Simulation summary

When HgO5PRb3 (space group No. 8) is calculated with r²SCAN, the static dielectric constant is 5.4.

We ran r²SCAN on LaMg12 (space group No. 139) and found that its magnetic moment is 0.00 μB per atom.

When Ba3S3SbScTe (space group No. 147) is calculated with r²SCAN+rVV10, the shear modulus is 19 GPa and the Young's modulus is 49 GPa.

When ordered Ge0.5Si0.5B3 (130) (space group No. 74) is calculated with r²SCAN, the surface energy is 2.36 J/m².

When CuF6Mn (space group No. 2) (temperature: 300) is calculated with Boltzmann equation in the hybrid HSE06 (remark: without scattering by spins), the mean lattice thermal conductivity at 300 K by the Boltzmann equation in HSE06 is 3.45 W/(m K), the lattice thermal conductivity in HSE06 at 300 K in the worst direction is 2.24 W/(m K) and the ratio of the lattice thermal conductivity in HSE06 at 300 K in the best direction to that in the worst is 2.

We ran r²SCAN on Ga4Mg2Sn (space group No. 139) and found that its width of the hyperbolic range of photon energy is 0.00 eV, its chroma C* is 3, its lightness L* is 87, its redness a* is 0.00, its yellowness b* is -3 and its least plasma energy over polarisations is 2.99 eV.

We ran r²SCAN on Ba3GaN3H2 (space group P21) and found that its computed least direct gap is 1.82 eV.

When O7Sn4 (space group No. 10) is calculated with r²SCAN, the Debye mean of the sound speeds is 3.38 km/s, the highest sound speed in any direction is 6.96 km/s, the lowest sound speed in any direction is 2.09 km/s, the acoustic impedance of a polycrystal is 36.0 MRayl and the least lattice thermal conductivity at 300 K by Cahill's model is 1.01 W/(m K).

We ran r²SCAN on B2C2Li (space group No. 164) and found that its formation energy is -0.04 eV per atom.

When I2Si (space group No. 166) is calculated with r²SCAN+D4, the computed least direct gap is 1.86 eV.

We ran r²SCAN+U on RbNi2GaO6 (space group C2/m) and found that its bulk modulus is 70 GPa.

We ran r²SCAN on CuGaHg2MgTe5 (space group No. 5) (temperature: 300) and found that its lattice thermal conductivity along c at 300 K by the Boltzmann equation in r2SCAN is 0.85 W/(m K).

We ran r²SCAN on FN2Nb2O (space group No. 69) and found that its magnetic moment is 0.00 μB per atom.

When MnGa2SnN4 (space group I-42m) is calculated with HSE, the computed least direct gap is 1.26 eV, the density is 6.04 g/cm³ and the energy above competing phases is 86 meV/atom.

When NaSnN (space group R3m) is calculated with r²SCAN+rVV10, the bulk modulus is 61 GPa.

When Ag2HgSnTe4 (space group I-4) is calculated with Boltzmann transport at a constant relaxation time (r²SCAN's bands fitted to HSE06's, with spin-orbit coupling), the peak power factor with electrons at 300 K for 10 fs is 0.7 μW/(cm K²), the peak power factor with electrons at 300 K for 10 fs along the best axis is 0.7 μW/(cm K²), the peak power factor with holes at 300 K for 10 fs is 4.7 μW/(cm K²), the peak power factor with holes at 300 K for 10 fs along the best axis is 4.7 μW/(cm K²), the conductivity mass with 10²⁰ electrons per cm³ at 300 K is 0.26 mₑ and the Seebeck coefficient with 10²⁰ electrons per cm³ at 300 K from the bands alone is -51 μV/K.